alpha-quartz SiO2 (No. 154), vanadium dopant on a Si site, charge -1, spin 1, about C2 symmetry, nucleus: Si with 4 O at 1.61 to 1.62 Å, 4.39 Å from the atom with the most spin, mean of 2 alike / r²SCAN on HSE06 geometries / N↑ − N↓ in the atom's Voronoi cell: 0.000 electrons
4H-SiC (No. 186), Cr dopant on a Si site (Cr_Si), 4H polytype, charge +1, spin 1/2, on the hexagonal site of Si, about C1 symmetry, nucleus: C with 1 Cr at 1.89 Å and 3 Si at 1.91 Å, 1.89 Å from the atom with the most spin / r²SCAN on HSE06 geometries / N↑ − N↓ in the atom's Voronoi cell: -0.039 electrons
monoclinic HfO2, pair made of a N dopant on an O site and an Al dopant on a Hf site (N_O–Al_Hf), charge +3, spin 1/2, on the O site with 3 Hf at a mean 2.08 Å, about C1 symmetry, nucleus: Hf with 7 O at 2.05 to 2.29 Å, 3.21 Å from the atom with the most spin / PBEsol on HSE06 geometries / N↑ − N↓ in the atom's Voronoi cell: 0.014 electrons
diamond cubic Si (No. 227), Nb interstitial defect (Nb_i), charge 0, spin 1/2, about C3v symmetry, nucleus: Si with 4 Si at 2.35 to 2.36 Å, 6.09 Å from the atom with the most spin, mean of 6 alike / DD-PBE0 on HSE06 geometries (remark: sensitive to the k-mesh) / N↑ − N↓ in the atom's Voronoi cell: 0.005 electrons
wurtzite GaN (No. 186), Fe interstitial defect (Fe_i), charge +2, spin 2, about Cs symmetry, nucleus: Fe with 3 N at 1.93 to 2.08 Å and 6 Ga at 2.31 to 2.60 Å, part of the defect and with the most spin / DD-PBE0 on HSE06 geometries / N↑ − N↓ in the atom's Voronoi cell: 3.357 electrons
beta-Si3N4 (No. 176), interstitial N (N_i), charge -2, spin 1/2, about C1 symmetry, nucleus: Si with 5 N at 1.76 to 1.86 Å, 1.76 Å from the atom with the most spin / HSE06 (remark: this charge is never the stable one) / N↑ − N↓ in the atom's Voronoi cell: -0.009 electrons / site-projected net spin of s character (PAW sphere): -0.003 electrons / integrated p spin density inside the atomic PAW sphere: -0.005 electrons
zinc-blende Si0.5Ge0.5 (No. 216), Ge monovacancy (V_Ge), an ordered alloy, charge -2, spin 1, about D2d symmetry, nucleus: Ge with 4 Si at 2.40 to 2.41 Å, 6.26 Å from the atom with the most spin, mean of 8 alike / r²SCAN on HSE06 geometries (remark: a lower, rearranged state exists; the state is in doubt) / N↑ − N↓ in the atom's Voronoi cell: 0.006 electrons
diamond (C), substitutional Ti (Ti_C), charge -1, spin 1/2, about D2d symmetry, nucleus: C with 3 C at 1.49 Å and 1 Ti at 1.85 Å, 1.85 Å from the atom with the most spin, mean of 4 alike / r²SCAN on HSE06 geometries / N↑ − N↓ in the atom's Voronoi cell: 0.015 electrons